Calculated properties

Cd5RuTe6 (P1), close pair; r2SCAN (remark: doubtful: it includes the strain energy of another functional's geometry); pair binding energy (negative = bound): -0.821 eV
cobalt aluminum cadmium silicide Co6Al5CdSi3 (P31m), middle pair; r2SCAN (remark: doubtful); pair binding energy (negative = bound): -0.213 eV
vanadium indium selenide VIn7Se8 (P-6m2), close pair; r²SCAN+D3(BJ) (remark: doubtful); pair binding energy (negative = bound): 1.302 eV
Si6Ge5S (P3m1), far pair; PBEsol (remark: doubtful); pair binding energy (negative = bound): 0.207 eV
Fe8Pt7Sb (Fmmm), close pair; SevenNet-l3i5 (machine-learned potential); pair binding energy (negative = bound): 0.088 eV
K2Cu4Nb2TeSe7 (P1), close pair; r²SCAN+D3(BJ)+SOC (remark: doubtful: it includes the strain energy of another functional's geometry); pair binding energy (negative = bound): -0.019 eV
Cu2As2ClF9 (P1), far pair; HSE06+D3(BJ) (remark: not the ground state; doubtful: it includes the strain energy of another functional's geometry); pair binding energy (negative = bound): -0.091 eV
Ga14Se7Bi2Te12 (P1), far pair; r²SCAN+rVV10 (remark: doubtful: it includes the strain energy of another functional's geometry); pair binding energy (negative = bound): -0.073 eV
Sc9Ni3PtAu5 intermetallic (Cm), close pair; optB88-vdW (remark: doubtful: it includes the strain energy of another functional's geometry); pair binding energy (negative = bound): 0.242 eV
In2Ga5GeP2Sb6 (P1), close pair; HSE06 (remark: doubtful: it includes the strain energy of another functional's geometry); pair binding energy (negative = bound): -0.310 eV
Ag5SnP2Se8 (P1), middle pair; PBEsol (remark: doubtful: the reference from which the result counts may be unsound); pair binding energy (negative = bound): -0.279 eV
zirconium nickel silicide Zr6NiSi5 (P-1), far pair; r2SCAN (remark: doubtful); pair binding energy (negative = bound): 0.115 eV
Sr3Ag3Zn7Ga intermetallic (P1), close pair; HSE12s (remark: doubtful: it includes the strain energy of another functional's geometry); pair binding energy (negative = bound): 0.029 eV
Ta4PdIr11 intermetallic (Amm2), close pair; PBEsol (remark: doubtful); pair binding energy (negative = bound): -0.017 eV
Co3Ni2ZnSi9 (C2/m), close pair; r²SCAN+rVV10 (remark: doubtful: it includes the strain energy of another functional's geometry); pair binding energy (negative = bound): 0.083 eV
indium iron selenide In7FeSe8 (Cm), far pair; r²SCAN+D3(BJ) (remark: doubtful); pair binding energy (negative = bound): -0.014 eV
zinc silver niobium sulfide ZnAg5Nb2S8 (P1), close pair; r²SCAN+D3(BJ)-ATM (remark: doubtful: it includes the strain energy of another functional's geometry); pair binding energy (negative = bound): 0.102 eV
In4Ga4Te7I (P1), middle pair; PBEsol (remark: doubtful); pair binding energy (negative = bound): 0.077 eV
In9Ga3SbSe11 (P3), far pair; rVV10; pair binding energy (negative = bound): -0.146 eV
LaZr7Si4 (C2), middle pair; mBEEF (remark: doubtful: it includes the strain energy of another functional's geometry); pair binding energy (negative = bound): -0.147 eV
tantalum scandium niobium carbide Ta15Sc2Nb13C15 (Cm), far pair; HSE06 (remark: doubtful: it includes the strain energy of another functional's geometry); pair binding energy (negative = bound): -0.030 eV
tantalum palladium silicide Ta9Pd25Si2 (Cm), close pair; PBEsol (remark: doubtful); pair binding energy (negative = bound): 0.938 eV
Co8Ga7Ni intermetallic (I4/mmm), close pair; r²SCAN+rVV10 (remark: doubtful: it includes the strain energy of another functional's geometry); pair binding energy (negative = bound): -0.340 eV
Ti4In9Hg intermetallic (Pm), close pair; PET-MAD-S 1.6 (machine-learned potential); pair binding energy (negative = bound): 0.105 eV